First-principles data

Task: estimate the r2SCAN meta-GGA result for TaBe2B2 (I4/mmm).
Answer: volume 8.6 Å³ per atom

Task: estimate the DFT (PBEsol) result for BaPdH2 (P4/mmm).
Answer: mass density 6.75 g/cm³ and Fermi-level density of states 0.40 per eV per atom

Task: estimate the HSE06 hybrid DFT result for CuNbO3 (C2/m).
Answer: computed band-gap energy 2.24 eV
As measured, it has a band gap of 2.0 eV (monoclinic).

Task: estimate the r2SCAN meta-GGA result for Ca2HoTaO6 (P21/c).
Answer: E_f -3.49 eV per atom